Computed values

Ta7Os2B4 [Immm] | PBE | formation energy -0.58 eV/atom
KBi2CuS4 [Cmc21] | PBE | net magnetic moment 0.00 μB/atom
KNa2As [Fm-3m] | r²SCAN | net magnetic moment 0.00 μB/atom
Ru4Pt4Sb [Cmmm, orthorhombic] | r²SCAN | volume 15.9 Å³/atom
LaAuAs [Pnma, orthorhombic], NSP calculation | r²SCAN | density 9.68 g/cm³ | cohesive energy 4.44 eV/atom | states at Fermi level 0.42 per eV per atom
CsPbCl3 [P6_3mc, hexagonal] | r2SCAN+rVV10 | density 4.27 g/cm³ | energy above competing phases 65 meV/atom | cohesive energy 3.34 eV/atom; vs lab value: CsPbCl3 (cubic perovskite, Pm-3m): density = 4.168 g/cm³ (323 K, X-ray density)
Bi3O3SCl [P4/nmm, tetragonal] | r2SCAN+rVV10 | density 8.60 g/cm³ | energy above competing phases 2 meV/atom | cohesive energy 3.83 eV/atom
DyCrO3 [Pnma] | PBE (remark: 4f moments left out) | largest atomic moment 2.25 μB | magnetisation 0.00 T | lead of parallel spins over the best other order -43 meV per magnetic atom; vs lab value: ordered moment = 9.6 μB (orthorhombic perovskite, for Dy, neutron diffraction)